[HSE06 hybrid DFT] MgO [Fm-3m], Na on Mg's site next to a vacancy of O, charge 0, spin 1/2, about C4v symmetry, nucleus: Mg with 5 O at 2.03 to 2.09 Å, with the most spin: ²⁵Mg nuclear quadrupole coupling constant = 5.22 MHz, electric field gradient asymmetry parameter = 0.00, site spin magnetisation (Voronoi-cell integration) = 0.156 electrons, local s-channel spin population (PAW-sphere projection) = 0.007 electrons, site-projected net spin of p character (PAW sphere) = 0.009 electrons, d-projected spin magnetization within the atom's PAW sphere = 0.004 electrons
[PBEsol on HSE06 geometries] α-Al2O3 [R-3c], Ga on Al's site next to Mg on Al's site, charge 0, spin 1/2, about C1 symmetry, nucleus: Mg with 6 O at 1.94 to 2.07 Å, part of the defect, 2.02 Å from the atom with the most spin: ²⁵Mg nuclear quadrupole coupling constant = 3.14 MHz, site spin magnetisation (Voronoi-cell integration) = -0.001 electrons
[PBEsol on HSE06 geometries] alpha-quartz SiO2, Mg–K defect pair (Mg_Si–K_i), charge 0, spin 1/2, about C1 symmetry, nucleus: Mg with 4 O at 1.82 to 2.03 Å, part of the defect, 1.88 Å from the atom with the most spin (remark: HSE06, which gave the structure, may spread the hole too far): ²⁵Mg nuclear quadrupole coupling constant = 20.5 MHz, site spin magnetisation (Voronoi-cell integration) = -0.005 electrons
[DD-PBE0 on HSE06 geometries] monoclinic Ga2O3, Mg–Zn defect pair (MgGa–ZnGa), charge 0, spin 1, on the Ga site with 4 O at a mean 1.84 Å and the Ga site with 6 O at a mean 2.00 Å, about C1 symmetry, nucleus: Mg with 6 O at 2.01 to 2.13 Å, part of the defect, 2.07 Å from the atom with the most spin (remark: the ground state is unsure): ²⁵Mg nuclear quadrupole coupling constant = -4.44 MHz, site spin magnetisation (Voronoi-cell integration) = -0.004 electrons
[PBEsol on HSE06 geometries] AlN, Mg–Mg defect pair (MgAl–MgAl), charge -1, spin 1/2, about Cs symmetry, nucleus: Mg with 4 N at 1.99 to 2.14 Å, part of the defect, 2.14 Å from the atom with the most spin: ²⁵Mg nuclear quadrupole coupling constant = 13.2 MHz, site spin magnetisation (Voronoi-cell integration) = 0.018 electrons